First-principles data

At the optB86b-vdW level, tetragonal CrCo5Ga4 (space group #123) shows a mean density of states in a window of roughly ±0.2 eV centred on E_F of 0.639 states/eV per atom, a spin polarisation in the vicinity of the Fermi level of 51.41 % and a maximum spin magnetic moment on a single atom of 1.481 μ_B. According to r²SCAN, rhombohedral Hf6NO (space group #148) has a cell volume per atom of 17.2 Å³ per atom. According to optB88-vdW, triclinic ZrMo3S7Cl (space group #1) (large pair separation) has a mean density of states in a window of roughly ±0.4 eV centred on E_F of 0.383 states/eV per atom. At the PBEsol level, Ba-site Na in cubic BaSi2 (space group #212) (1 in every 8 substituted) shows an a-axis lattice constant of 6.628 angstrom, an average bond length at the dopant site (8 nearest neighbors) of 3.313 angstrom and a change in average atomic volume of -1.586 %. At the HISS level, Mg substituting for Cd in CdSnAsSb (space group Cc) (1 in 8) shows a computed largest energy gap near the Fermi level of 0.623 eV and a computed highest occupied to lowest unoccupied eigenvalue gap of 0.623 eV. According to r²SCAN, the (10-10) surface of LaRh2 (space group P63/mmc) (4.6 Å film) has a mean density of states in a window of roughly ±0.2 eV centred on E_F of 1.261 states/eV per atom. According to HISS, Te substituting for S (site 1 of 2) in Sc4S3 (space group Cmmm) (1 in 12) has a mean density of states in a window of roughly ±0.4 eV centred on E_F of 0.424 states/eV per atom. At the PBEsol level, cubic MnCu2Ga (space group #225) shows a heat of formation of -0.03 eV/atom. At the r²SCAN level, Co-site Au in tetragonal ScCoAl5 (space group #123) (1 in every 4 substituted) shows an a-axis lattice constant of 4.152 angstrom, a unit-cell parameter c of 6.649 angstrom, an average bond length at the dopant site (8 nearest neighbors) of 2.575 angstrom and a change in average atomic volume of 2.716 %. At the PBEsol level, the (100) surface of orthorhombic MoRuAl4 (space group #65) (t_film = 6.8 Å) shows an electron work function of 4.45 eV. According to r²SCAN, a neutral Sc-on-Zn antisite (site 3 of 3) in Sc4AgZn5 (space group P4/mmm) (40-atom cell) has a mean density of states in a window of roughly ±0.4 eV centred on E_F of 0.724 states/eV per atom. At the HSE06 level, the (100) surface of orthorhombic HgZnTe2 (space group #31) (t_film = 6.6 Å) shows a computed smallest valence-to-conduction band gap at the same k-point of 1.918 eV. According to TASK, orthorhombic YIrSi (space group #62) has a mean density of states in a window of roughly ±0.4 eV centred on E_F of 0.323 states/eV per atom. According to HSE06, the (001) surface of TlFeBr3 (space group Pnma) (22.6 Å film) has an average distance from each atom to its closest neighbor of 2.725 angstrom, a slab thickness between the outermost nuclei of 21.41 angstrom and a shortest interatomic distance d_min of 2.509 angstrom. At the PBEsol level, the (110) surface of tetragonal TiAu3Zn2 (space group #123) (t_film = 8.6 Å) shows an electron work function of 4.60 eV. According to AM05, a neutral missing Hf atom in a sheet of Hf2ZrTiTe8 (36-atom host supercell, chemical potentials taken from the elemental phases) (remark: doubtful: it includes the strain energy of another functional's geometry) has a defect formation energy of 4.42 eV. At the HSE12 level, Ge-site Si in tetragonal FrAlGe (space group #129) (1 in every 8 substituted) (remark: doubtful) shows a mean density of states in a window of roughly ±0.4 eV centred on E_F of 0.084 states/eV per atom. According to mBEEF, trigonal MnHfAs2 (space group #164) has a mean density of states in a window of roughly ±0.4 eV centred on E_F of 0.349 states/eV per atom, a spin polarisation in the vicinity of the Fermi level of -9.36 % and a maximum spin magnetic moment on a single atom of 3.801 μ_B. At the PBEsol level, the (11-20) surface of rhombohedral Hf2CSb (space group #166) (t_film = 5.1 Å) shows a mean density of states in a window of roughly ±0.2 eV centred on E_F of 0.842 states/eV per atom. At the OFR2 level, V2Ir3Pt3 (space group P-6m2) shows a mean density of states in a window of roughly ±0.4 eV centred on E_F of 0.867 states/eV per atom. According to PBEsol+DMFT, the (110) surface of tetragonal VWSn (space group #139) (t_film = 4.5 Å) has a maximum dynamically screened moment of a d shell in the paramagnetic state of 0.751 μ_B, a maximum instantaneous local moment of a d shell of 2.014 μ_B and a quasiparticle mass enhancement factor m*/m_b of 1.433. At the LDA level, Zn-site In (next to 2 Cu and 10 Zn) in tetragonal CuZn8 (space group #139) (1 in every 24 substituted) shows a mean density of states in a window of roughly ±0.4 eV centred on E_F of 0.311 states/eV per atom. At the r²SCAN level, a neutral missing N atom in cubic Ti4N (space group #221) (supercell of 35 atoms) shows an average displacement of first-nearest-neighbor atoms away from the defect site of 0.014 angstrom and a largest displacement of a host atom of 0.064 angstrom. At the PBEsol level, rhombohedral CrZrCN (space group #160) (remark: not the ground state) shows a heat of formation of -0.76 eV/atom. At the HSE03 level, the (10-10) surface of CoGa2Al6 (space group P-62m) (11.8 Å film) shows an electron work function of 4.26 eV. According to PBEsol, a neutral missing As atom in tetragonal YNi4As2 (space group #136) (28-atom host supercell, chemical potentials taken from the elemental phases) has a defect formation energy of 3.00 eV. According to PBEsol+D3(BJ), the (100) surface of SrAgTeF (space group P4/nmm) (10.7 Å film) has a valence band maximum below the vacuum level of 3.39 eV. According to HSE06, a neutral missing O atom (next to 2 Hf and 1 V) in orthorhombic Hf2TiVO8 (space group #47) (36-atom host supercell, chemical potentials taken from the elemental phases) (remark: doubtful: it includes the strain energy of another functional's geometry) has a defect formation energy of 4.75 eV. At the GAM level, tetragonal Hf5RuRh4 (space group #123) shows a mean density of states in a window of roughly ±0.2 eV centred on E_F of 0.764 states/eV per atom. According to r²SCAN+SOC, neutral B at an interstitial site in tetragonal CaCu6As2 (space group #123) (36-atom host supercell, chemical potentials taken from the elemental phases) (remark: doubtful: it includes the strain energy of another functional's geometry) has a defect formation energy of 1.67 eV. According to HISS, AuCu2 (space group I41/amd) has a computed VBM–CBM gap of 0.00 eV. At the PBEsol level, the (100) surface of tetragonal MgCdS2 (space group #115) (t_film = 10.2 Å) shows a valence band maximum below the vacuum level of 6.09 eV.